Simulation summary

[hybrid DFT (HSE06)] SiGeO4 [Pnc2]: calculated energy band gap = 5.47 eV